{"compound": "the reaction HCOOH* → COOH* + H* on Mo(110) precovered with 6.2 O per nm²", "system": "1.12 nm² cell", "method": "harmonic transition-state theory on optB88-vdW//rev-vdW-DF2", "remark": "the same calculation in rev-vdW-DF2 missed its lab check on clean surfaces' barriers; the barrier may be too high, as the path starts above the reactants' lowest state; the layer rearranges into a higher form than its reference, and a lower one may exist", "log10(k_rev/s⁻¹) at 300 °C, per site at unit coverages": 5.4}